{"compound": "silver aluminum selenide (AgAlSe2)", "space_group": "No. 156", "system": "(11-20) facet, 5.6-Å-thick slab", "method": "HSEsol", "electron affinity [eV]": 3.74}
{"compound": "AlGa4InSb6", "space_group": "No. 3", "system": "Te_Sb center (next to 1 Al, 2 Ga and 1 In), 1 in every 24 substituted", "method": "PET-OMAD-S (machine-learned potential)", "substitution energy [eV]": -0.36}
{"compound": "LaN2", "space_group": "I4/mmm", "system": "C substituting for N, 6.25% C", "method": "rMS-RPBEl", "density of states within about 0.4 eV of the Fermi level [states/eV per atom]": 0.540}
{"compound": "In3Pd2", "space_group": "No. 164", "system": "Cd_In center (6-fold site), 1 in every 18 substituted", "method": "MS-PBEl", "density of states within about 0.4 eV of the Fermi level [states/eV per atom]": 0.275}
{"compound": "Si2Ti2V", "space_group": "No. 127", "system": "As_Si center, 1 in every 12 substituted", "method": "MS-B86bl", "density of states within about 0.4 eV of the Fermi level [states/eV per atom]": 0.560}
{"compound": "BaCa3Pd", "system": "(10-10) film, about 14 Å thick (on the ordered crystal's own axes)", "method": "HISS", "work function [eV]": 2.54}
{"compound": "ordered InP0.5As0.5", "space_group": "No. 29", "method": "r²SCAN", "volume [Å³/atom]": 24.8}
{"compound": "Cs5CuSb2 (11-20)", "space_group": "No. 166", "system": "6.3-Å-thick slab", "method": "HSE06", "surface energy [J/m2]": 0.14}